FrK2As (Fm-3m), (110) surface, 5.9 Å film
functional: r2SCAN
mean distance to the nearest neighbour: 3.383 Å
distance between the film's outermost nuclei: 3.953 Å
shortest distance between two atoms: 3.255 Å

VTe4 (P4/nbm), freestanding sheet, 2-layer
functional: r2SCAN+D3(BJ)
work function: 5.05 eV

SrRh2SiGe (P4/nmm), (110) surface, 6.3 Å film
functional: PBEsol
work function: 3.72 eV

Mg2CdZnO4 (P4/mmm), neutral Mg vacancy (site 2 of 2), 32-atom cell
functional: r2SCAN
mean outward shift of the defect site's first shell of neighbours: 0.181 Å
largest shift of a host atom: 0.316 Å